Computed values

K2Sr3Si3O10 (C2/c); r²SCAN; field gradient Vzz (K) 0.66 ×10²¹ V/m²; field gradient's asymmetry (K) 0.96; quadrupole coupling size (K) 0.967 MHz; highest NQR line (K) 0.552 MHz
TlRe6Se8Cl3 (P-1); r²SCAN; field gradient Vzz (Tl) -7.68 ×10²¹ V/m²; field gradient's asymmetry (Tl) 0.40
Tl2MgSnO6 (R3); r²SCAN; field gradient Vzz (Mg) 0.21 ×10²¹ V/m²; field gradient's asymmetry (Mg) 0.00; quadrupole coupling size (Mg) 1.01 MHz; highest NQR line (Mg) 0.304 MHz; field gradient Vzz (Sn) 1.09 ×10²¹ V/m²; field gradient's asymmetry (Sn) 0.00
Sr2Pd2Ga3 (C2/m); r²SCAN; field gradient Vzz (Sr) -8.66 ×10²¹ V/m²; field gradient's asymmetry (Sr) 0.58; quadrupole coupling size (Sr) 63.9 MHz; highest NQR line (Sr) 10.4 MHz; field gradient Vzz (Pd) 8.86 ×10²¹ V/m²; field gradient's asymmetry (Pd) 0.61
AgCl2F2 (P4/mbm); r2SCAN+rVV10; field gradient Vzz (F) 20.2 ×10²¹ V/m²; field gradient's asymmetry (F) 0.03
Ba6MgIn3 (P2_1/m); r²SCAN; field gradient Vzz (Mg) 0.65 ×10²¹ V/m²; field gradient's asymmetry (Mg) 0.70; quadrupole coupling size (Mg) 3.11 MHz; highest NQR line (Mg) 0.865 MHz
Zn2SnF6 (P-31m); r²SCAN; field gradient Vzz (Zn) 0.99 ×10²¹ V/m²; field gradient's asymmetry (Zn) 0.00; quadrupole coupling size (Zn) 2.92 MHz; highest NQR line (Zn) 0.875 MHz; field gradient Vzz (Sn) -1.56 ×10²¹ V/m²; field gradient's asymmetry (Sn) 0.00
Mg3In12Bi (P4/mmm); r²SCAN; field gradient Vzz (Bi) 13.9 ×10²¹ V/m²; field gradient's asymmetry (Bi) 0.00; quadrupole coupling size (Bi) 141 MHz; highest NQR line (Bi) 23.6 MHz